First-principles data

- Hf2ZrTa3Fe6 in Cmmm: PBEsol net magnetic moment μ 0.23 μB per atom
- Ru2Co in C2/c: HSE06 (remark: doubtful: the cell isn't fully relaxed) net magnetic moment μ 0.73 μB per atom